First-principles data

| Compound | Space group | Case | Method | Remark | Surface energy [J/m^2] |
|---|---|---|---|---|---|
| Ni3Cu4(100) surface | No. 12 | thickness t = 4.1 Å | BEEF-vdW | doubtful: it includes the strain energy of another functional's geometry | 1.68 |